Q: What does r2SCAN give for Si on Hf's site next to Ti on Hf's site in HfO2 (space group Pca21)?
A: The E(+1/0) - E_VBM is 0.19 eV, the E(0/-1) - E_VBM is 3.43 eV, the E(-1/-2) - E_VBM is 4.30 eV and the E(-2/-3) - E_VBM is 4.38 eV.

Task: estimate the HSE06 result for Ga vacancy in Ga2GeSe (space group I-42d).
Answer: E(+1/-1) - E_VBM 0.36 eV and E_CBM - E(+1/-1) 0.84 eV

Task: estimate the HSE06 result for a nearest-neighbor Vac_{Cd}–Vac_{Cd} pair in zinc-blende CdTe (remark: v_Cd–v_Cd(0) can rearrange into a lower defect; the host may rearrange around v_Cd–v_Cd(0); v_Cd–v_Cd can rearrange into a lower defect).
Answer: E(0/-2) - E_VBM 0.79 eV and E_CBM - E(0/-2) 0.72 eV

Q: What does HSE06 give for the Sb_{Sn} defect in Ga4SnS7 (space group No. 7) (remark: further charges may be stable)?
A: The E(+1/-1) - E_VBM is 2.29 eV, the E_CBM - E(+1/-1) is 0.95 eV, the E(-1/-3) - E_VBM is 2.57 eV and the E_CBM - E(-1/-3) is 0.67 eV.